optB88-vdW predicts that MgHfSiO₅ (space group Cc, no. 9) (at 12 gigapascals) has a theoretical smallest direct gap of 4.673 eV.
HSE12 gives K3ScCl6 (space group R-3) (+2.4% uniaxial strain along [0001], other dimensions held) a theoretical smallest direct gap of 6.388 eV, an energy relative to the unstrained cell of 1.262 meV/atom and a uniaxial stress, positive in tension of 0.542 GPa.